DFT results

MgHf2Ir3(101) surface (space group P4/mmm), 6.0 Å thick film / HSEsol / calculated VBM–CBM gap: 0.00 eV
RhNiCu2 (space group I-4m2), Ir_Rh, 1-in-8 replacement / r²SCAN / lattice parameter a: 3.666 Å / c-axis length: 7.116 Å / ⟨d⟩ from the doped site to its 12 NNs: 2.564 Å / per-atom volume change ΔV/V0: 0.147 %
Li2PtAl(110) surface (space group F-43m), 8.5 Å thick film / PET-MAD-S 1.6 (machine-learned potential) / surface energy: 1.11 J/m^2
ordered In0.25Al0.75P0.25As0.75 (space group Pmm2), Ga_Al (site 3 of 3), 1-in-12 replacement / HISS / calculated largest eigenvalue gap in the neighborhood of the Fermi level: 2.150 eV / calculated E_gap (HOMO-LUMO): 2.150 eV
MgZrCo(110) surface (space group Cmcm), 12.4 Å thick film / vdW-DF-cx / vacuum work function: 2.25 eV
Ni6AuZn5(001) surface (space group P2/m), 12.5 Å thick film / HSE06 (remark: doubtful: it includes the strain energy of another functional's geometry) / surface energy: 1.59 J/m^2
Pd6ZnSi (space group I4/mmm), (100) surface, 10.1 Å film / PET-OMat-S (machine-learned potential) / surface energy: 1.22 J/m^2
Sr4Te3 (space group R-3m) / HSE06 / calculated largest eigenvalue gap in the neighborhood of the Fermi level: 0.858 eV